formula, space group, case, experimental value, functional, remark, formation energy [eV per atom]
Co3NiO6, R3, -, -, PBE, -, -0.97
ordered Ta1.5Nb1.5C2P, No. 155, -, -, LDA, doubtful: it includes the strain energy of another functional's geometry, -0.23
zincite (zinc(II) oxide), -, -, "formation enthalpy -348.28 kJ/mol (zincite, 298 K)", PBEsol, -, -1.49
La6PbSn, P4/mmm, -, -, LAK, doubtful: it includes the strain energy of another functional's geometry, -0.42
Sn2GeTe6, -, 2D sheet, -, PBEsol, -, 0.01
CuRh2O4, Fd-3m, -, -, PBE, doubtful: it includes the strain energy of another functional's geometry, -0.77
HfTa3C4, No. 215, -, -, MS2, doubtful: it includes the strain energy of another functional's geometry, -0.10
Ta2O5, Cmmm, -, "Ta2O5 (β, orthorhombic): formation enthalpy -2047.3 kJ/mol", PBE, -, -2.85
HfZrSi2SeS, Imm2, -, -, r2SCAN, -, -1.22
ordered Al0.75Ga0.25Sb, No. 215, -, -, SevenNet-l3i5 (machine-learned potential), -, -0.16
B2CTe, No. 160, "2D sheet, 1 layer", -, rVV10, -, 0.86
FeCoO4, No. 10, -, -, PBE+D3(BJ), -, -1.02
ordered In0.75Al0.25N, No. 6, -, -, PW91, doubtful: it includes the strain energy of another functional's geometry, -0.26
molybdenum sulfoselenide (MoSeS), No. 12, "2D sheet, 1 layer", -, LDA, -, -0.84
Y2Sc3N5, No. 12, -, -, r2SCAN, doubtful: it includes the strain energy of another functional's geometry, -2.08
ZnHgS2, Cm, -, -, PBE+D3(BJ), doubtful: it includes the strain energy of another functional's geometry, -0.54
ordered GaSe0.5S0.5, No. 12, "2D sheet, 1 layer", -, PET-MAD-S 1.6+D3(BJ) (machine-learned potential), -, -0.71
La3Y3Nb2O14, C2, -, -, rSCAN, doubtful: it includes the strain energy of another functional's geometry, -3.67
ordered In0.2Al0.8P0.5Sb0.1As0.4, No. 8, -, -, rSCAN, doubtful: it includes the strain energy of another functional's geometry, -0.57
NiPtMn2, No. 139, -, -, PBE, not the ground state; doubtful, -0.20
Ir3RuSe8, No. 148, -, -, PBEsol, -, -0.34
AlVSe2Te2, No. 6, -, -, PBE+D3(BJ), -, -0.45
Ba4Sn3PbS8, No. 1, -, -, PBE, -, -1.32
Zr3WCoRuSi3, No. 6, -, -, PBEsol, -, -0.81
YSc4N5, No. 87, -, -, PET-MAD-S 1.6 (machine-learned potential), -, -2.14
BiSbSeTe2, No. 10, -, -, r²SCAN+D3(BJ), -, -0.27
Ge2Sc2Se5, P-3m1, -, -, LDA, doubtful: it includes the strain energy of another functional's geometry, -1.00
LiBiHf2O6, R3, -, -, SevenNet-l3i5 (machine-learned potential), -, -2.70
In3GaSe4, Pm, "sheet, 1 layer", -, SevenNet-0+D3(BJ) (machine-learned potential), -, -0.45
ordered GeSe0.5S1.5, No. 5, -, -, PBEsol, -, -0.31
anatase hafnium dioxide, -, -, HfO2 (phase not stated): formation enthalpy -1113 kJ/mol (298 K), MACE-MPA-0 (machine-learned potential), -, -3.73
SnGeTe3, No. 14, -, -, optB88-vdW, doubtful: it includes the strain energy of another functional's geometry, -0.11